Calculated properties

Calculations on Mo3WHf2N6 (space group P3m1) (-2.25% biaxial strain in the (0001) plane, other dimensions held) with r2SCAN meta-GGA yield a mean distance to the nearest neighbour of 2.170 Å, a shortest distance from W to its first shell of neighbours of 2.165 Å and a longest distance from W to its first shell of neighbours of 2.168 Å. With DFT (PBE), we obtain for Au2PtNi (space group P-6m2) a magnetic moment of 0.1 μB per atom.